{"formula": "Bi₂MgBaO₅", "sg": "Immm", "xc": "WC", "conduction-band effective mass [m_e]": 0.30}
{"formula": "Hf2SSe3", "sg": "Pmn21", "xc": "optB88-vdW", "conduction-band effective mass [m_e]": 0.55}